{"compound": "free-standing (011) slab of polar orthorhombic (Pca21) HfO₂ with 8 cation layers", "system": "top and bottom surfaces each with 3 NH replacing oxygen per 37 Å² cell, polar direction c", "method": "r2SCAN+rVV10", "remark": "not checked against measurements", "effective CN in cation plane 1, counted from the surface toward which the polarization points": 5.6, "effective CN in cation plane 2, counted from the surface toward which the polarization points": 6.5, "effective CN in cation plane 3, counted from the surface toward which the polarization points": 6.7, "effective CN in cation plane 4, counted from the surface toward which the polarization points": 6.4, "effective CN in cation plane 5, counted from the surface toward which the polarization points": 6.5, "effective CN in cation plane 6, counted from the surface toward which the polarization points": 6.6}
{"compound": "a free-standing (101) film of 8 cation layers cut from polar orthorhombic (Pca21) Hf0.5Zr0.5O2", "system": "polar axis c, Hf and Zr in alternate planes, in-plane lattice relaxed, with areas as cut, with 1 × (OH⁻ added on the positive face and H⁺ added on the negative face) per 37 Å² cell", "method": "r2SCAN+rVV10", "remark": "not checked against measurements", "effective CN in cation plane 1, counted from the surface toward which the polarization points": 5.3, "effective CN in cation plane 2, counted from the surface toward which the polarization points": 6.9, "effective CN in cation plane 3, counted from the surface toward which the polarization points": 6.9, "effective CN in cation plane 4, counted from the surface toward which the polarization points": 6.7, "effective CN in cation plane 5, counted from the surface toward which the polarization points": 6.8, "effective CN in cation plane 6, counted from the surface toward which the polarization points": 6.8}